Computed values

Calculations on the barium bismuth niobium oxide Ba$_2$BiNbO$_6$ in C2/m with GGA-PBEsol yield a static relative permittivity of 142.2.
Calculations on the zinc cadmium oxide ZnCd$_2$O$_3$ in Cc with r2SCAN meta-GGA yield a formation energy from the elements of -1.31 eV/atom.
Calculations on the lanthanum platinum carbide LaPtC$_2$ in Amm2 with BEEF-vdW yield an average DOS within approximately ±0.2 eV of the Fermi level of 0.397 states/eV per atom, a Fermi-surface average of v$_F$ of 3.292 10⁵ m/s, a direction-averaged Drude plasma frequency of 2.911 eV and a product of resistivity and electron mean free path, averaged over directions of 20.94 10⁻¹⁶ Ω m².
With r2SCAN meta-GGA, we obtain for the lutetium indium sulfide LuInS$_2$ in P6$_3$/mmc a V/N of 24.5 Å³ per atom.
With DD-r2SCANH, we obtain for K2SnF6 in P-31m a theoretical minimum direct band gap of 12.27 eV.
Calculations on Ba$_5$O$_{15}$Sb$_4$ in P$\bar{3}$m1 with r2SCAN meta-GGA yield a theoretical energy band gap of 0.27 eV.
With HSE06 hybrid DFT, we obtain for L12 GeMn$_3$ ((001)-plane biaxial strain: +1%) (remark: doubtful) a lowest zone-center optical phonon frequency (negative if imaginary) of 146.4 cm-1.
Calculations on intermetallic Nb$_2$PtAl$_3$ in Cmmm with HSE06 hybrid DFT (remark: without LO-TO splitting) yield a highest phonon wavenumber at q = 0 (without LO–TO splitting) of 344 cm-1.
With AM05, we obtain for K$_2$LiNaSeTe in I2$_1$2$_1$2$_1$ a theoretical energy band gap of 2.27 eV.
With MACE-MPA-0 (machine-learned potential), we obtain for Ca$_2$CoFe$_3$P$_2$Si$_2$ in C2 a formation energy from the elements of -0.70 eV/atom.
With r2SCAN meta-GGA, we obtain for intermetallic NbCuNi$_6$ in Cmmm ((001)-plane biaxial strain: -2%) an average DOS within approximately ±0.2 eV of the Fermi level of 0.958 states/eV per atom, a strain-induced change in total energy of 10.09 meV/atom and a mean biaxial stress (tension positive) of -7.301 GPa.
With r2SCAN meta-GGA, we obtain for ordered Cu$_3$Al$_{0.5}$Ga$_{0.5}$ in P$\bar{6}$m2 a ρ$_{ab}$ (phonon-limited, 300 K) of 5.447 micro-ohm cm, a phonon-limited resistivity along the c axis at 300 K of 3.746 micro-ohm cm, an e-ph coupling constant of 0.285 and an electron mean free path (EMFP) at 300 K of 18.21 nm.
Calculations on the cesium lutetium telluride CsLuTe$_2$ in R$\bar{3}$m with AM05 yield a formation energy from the elements of -1.38 eV/atom.
With r2SCAN meta-GGA, we obtain for Ca$_2$F$_8$Si in C2/m an average of the 8 shortest interatomic distances from the Ca site of 2.365 Å.
Calculations on intermetallic Sc$_3$RuGa$_2$Al$_3$ in P$\bar{6}$2m with PET-OMat-S (machine-learned potential) yield a bulk modulus B of 95 GPa.
Calculations on the titanium silver boride TiAgB in Cmcm ((100)-plane biaxial strain: -2.4%) with MACE-MPA-0 (machine-learned potential) yield a strain-induced change in total energy of 10.86 meV/atom and a mean biaxial stress (tension positive) of -5.650 GPa.
With GGA-PBEsol, we obtain for La$_3$PS$_2$ in Immm (using the Y$_3$PS$_2$ cell parameters) a mean NN distance of 2.751 Å and an average of the 6 shortest interatomic distances from the La site of 2.756 Å.
Calculations on stannite-type CuInMn$_2$Se$_4$ ((001)-plane biaxial strain: -1.5%) with r2SCAN+rVV10 yield a V/N of 24.1 Å³ per atom.
With r2SCAN meta-GGA, we obtain for intermetallic CaMg$_2$Ag$_2$ in I4/mmm (under biaxial strain of +2% in the (100) plane, other dimensions fixed) (remark: without LO-TO splitting) a highest phonon wavenumber at q = 0 (without LO–TO splitting) of 264 cm-1.
Calculations on Ga$_2$S$_3$SeTl$_2$ in Cm with r2SCAN meta-GGA yield a theoretical energy band gap of 1.85 eV.
Calculations on intermetallic Sc$_2$RuNi in P4/mmm (under 10 GPa) with r2SCAN meta-GGA yield an average DOS within approximately ±0.2 eV of the Fermi level of 0.374 states/eV per atom.
Calculations on ZrRu2In in Fm-3m with r2SCAN meta-GGA yield a V/N of 16.8 Å³ per atom.
Calculations on As$_3$Ga$_2$In$_4$Sb$_3$ in P3m1 (uniaxial strain ∥ [1$\bar{1}$00]: -1%) with PET-OMat-S (machine-learned potential) yield a strain-induced change in total energy of 0.481 meV/atom and a uniaxial stress (+ tensile, − compressive) of -0.505 GPa.
With rSCAN, we obtain for Al$_2$Co$_3$Ge in P4/mmm a V/N of 11.5 Å³ per atom.
Calculations on AgZn2GaS4 in I-42m with r2SCAN+D4 yield a reciprocal of the direction-averaged inverse hole effective mass of 0.604 m₀.
With HSE06 hybrid DFT, we obtain for CsHg$_2$RbS$_4$Tl$_2$ in P2 (under biaxial strain of +1% in the (001) plane, other dimensions fixed) a theoretical energy band gap of 2.28 eV.
Calculations on the cobalt platinum silicide CoPt$_3$Si$_8$ in Pm$\bar{3}$m with SCAN yield an average DOS within approximately ±0.4 eV of the Fermi level of 0.171 states/eV per atom.
Calculations on intermetallic TaMo$_5$Rh$_2$ in P$\bar{4}$m2 with HSE03+SOC yield a theoretical energy band gap of 0.00 eV.
With WC, we obtain for rubidium azide (RbN$_3$) in R$\bar{3}$m a V/N of 23.7 Å³ per atom.
Calculations on the barium cadmium antimonide BaCd$_2$Sb$_2$ in Fmmm with r2SCAN meta-GGA yield a crystal density of 6.442 g/cm³, a mean NN distance of 3.104 Å and an average distance between Cd and its 8 nearest neighbours of 3.086 Å.
Calculations on intermetallic NbTa$_4$Mo in P3m1 with PET-OMat-S (machine-learned potential) yield a bulk modulus B of 192 GPa.
Calculations on the yttrium gallium aluminum nitride Y$_2$GaAlN$_4$ in I$\bar{4}$ (using the In$_2$GaAlN$_4$ cell parameters) with AM05 yield an average electron effective mass of 0.74 m₀.